{"compound": "thermal ALD of TiSi2 on Si-terminated C54-TiSi2(111) from Ti(N(CH3)2)4, then Si2Cl6, then H2", "system": "doses: 10 Pa for 2 s then 100 Pa for 10 s then 100 Pa for 10 s, with 5 s purges", "method": "a mean-field microkinetic model on rev-vdW-DF2 (worse than guessing on published processes)", "remark": "this model missed its lab check; growth from the precursor alone may be false; the model has no sink for the precursor's carbon, so any that stays limits growth; saturation is unsure, as dense layers rebuild the surface; no growth of TiSi2, with solid C favoured; that may be false, as this functional puts deposition too far uphill; the precursor alone deposits more if its residues can form a compound", "net growth per cycle of silicon at a deposition temperature of 400 °C [atoms/nm²]": 0.0098, "net growth per cycle of titanium at a deposition temperature of 400 °C [atoms/nm²]": 0.00}